First-principles data

## Co₄P₆N₁₂O (#217)
PET-OMat-S (machine-learned potential) results
remark: not the ground state
lowest ω_opt(Γ) (< 0 if imaginary): 137.8 cm^-1

## Cd2Mg8Se3STe6 (Pm)
PET-OMAD-S (machine-learned potential) results
lowest ω_opt(Γ) (< 0 if imaginary): 23.23 cm^-1

## K3InF6 (I4/m)
PET-MAD-S 1.6+D3(BJ) (machine-learned potential) results
lowest ω_opt(Γ) (< 0 if imaginary): -71.82 cm^-1

## ordered Hf₀.₅Ti₀.₅ZrPtSi₃ (#8)
SevenNet-l3i5 (machine-learned potential) results
lowest ω_opt(Γ) (< 0 if imaginary): 45.93 cm^-1

## WSn₃S₄Se₄ (#160)
SevenNet-l3i5 (machine-learned potential) results
lowest ω_opt(Γ) (< 0 if imaginary): 43.25 cm^-1

## TiCo₅ (#8)
MACE-MPA-0 (machine-learned potential) results
lowest ω_opt(Γ) (< 0 if imaginary): 110.5 cm^-1

## Nb₂CoNi₂Si₄ (#156)
PET-OMat-S (machine-learned potential) results
lowest ω_opt(Γ) (< 0 if imaginary): 87.30 cm^-1

## ordered HTa₀.₅Nb₀.₅O₃ (#146)
MACE-MPA-0 (machine-learned potential) results
lowest ω_opt(Γ) (< 0 if imaginary): -1339 cm^-1

## Ir2NiSn (P4/mmm)
AM05 results
lowest ω_opt(Γ) (< 0 if imaginary): 94.23 cm^-1

## BaPbHgO₂Br₂ (#8)
PBEsol results
lowest ω_opt(Γ) (< 0 if imaginary): 49.04 cm^-1
ε∞ (isotropic average): 4.940
directionally averaged long-wavelength refractive index: 2.223

## BaLi₂GeS₄ (#121)
PBEsol results
lowest ω_opt(Γ) (< 0 if imaginary): 87.71 cm^-1
ε∞ (isotropic average): 5.091
directionally averaged long-wavelength refractive index: 2.256
Δn (ne − no): 0.006

## Li2TlGaSe2Te2 (P1)
PET-OMAD-S (machine-learned potential) results
lowest ω_opt(Γ) (< 0 if imaginary): 29.14 cm^-1

## copper(II) hexafluorotitanate (CuTiF₆) (#87)
PBEsol results
lowest ω_opt(Γ) (< 0 if imaginary): -26.19 cm^-1

## Co6Ag2FeNi (Amm2)
EAM (force field) results
lowest ω_opt(Γ) (< 0 if imaginary): 40.83 cm^-1

## C₄H₆O (#15)
rVV10 results
lowest ω_opt(Γ) (< 0 if imaginary): 47.30 cm^-1

## La₂CuSi₂ (#12)
PET-OMAD-S (machine-learned potential) results
lowest ω_opt(Γ) (< 0 if imaginary): 82.60 cm^-1